First-principles data

- trigonal GeBi4Te7 (P-3m1), biaxially strained by -3% in the (0001) plane: r2SCAN+rVV10 (remark: without LO-TO splitting) ω_max(Γ) 163 cm-1
- CaYCu4 (F-43m): LDA (remark: without LO-TO splitting) ω_max(Γ) 235 cm-1
- tetragonal InGa3P2Sb2 (P-4m2), biaxially strained by -2% in the (001) plane: HSE06 (remark: without LO-TO splitting) ω_max(Γ) 344 cm-1
- tetragonal Ta2V2WMo (P4mm), cell parameters taken from Ta2V2WCr: r²SCAN (remark: without LO-TO splitting) ω_max(Γ) 306 cm-1
- ZnReO3 (R-3): r²SCAN (remark: without LO-TO splitting) ω_max(Γ) 771 cm-1
- orthorhombic manganese aluminum germanide (MnAlGe) (Pnma): r²SCAN (remark: without LO-TO splitting) ω_max(Γ) 452 cm-1
- CoB (Pnma), +4.5% shear strain between [001] and [010]: HISS (remark: without LO-TO splitting) ω_max(Γ) 761 cm-1
- BSi2P (I-42d), at 2 GPa: HSE06 (remark: without LO-TO splitting) ω_max(Γ) 794 cm-1
- orthorhombic Cs2PdS2 (Immm): r2SCAN+D3(BJ)-ATM (remark: without LO-TO splitting) ω_max(Γ) 314 cm-1
- tetragonal Zr3MoRu2 (P4/mmm): PBEsol (remark: without LO-TO splitting) ω_max(Γ) 262 cm-1
- hexagonal Zr2N2Se (P6_3/mmc): r²SCAN (remark: without LO-TO splitting) ω_max(Γ) 647 cm-1
- trigonal RbZnBiF6 (P312): PET-MAD-S 1.6 (machine-learned potential) (remark: without LO-TO splitting) ω_max(Γ) 430 cm-1
- Cd2Hg2ZnSe5 (Cm), on the lattice of Cd2Hg2ZnS5: PET-MAD-S 1.6 (machine-learned potential) (remark: without LO-TO splitting) ω_max(Γ) 260 cm-1
- trigonal AcScTeO6 (P312), +2% axial strain along [0001] at fixed cross-section: PBEsol+D3(BJ) (remark: without LO-TO splitting) ω_max(Γ) 673 cm-1
- cubic Ba2Rh (Fm-3m), cell parameters taken from Sr2Rh: PBEsol (remark: without LO-TO splitting) ω_max(Γ) 92 cm-1
- monoclinic magnesium hexafluorozirconate (MgZrF6) (C2/m): PBEsol (remark: without LO-TO splitting) ω_max(Γ) 646 cm-1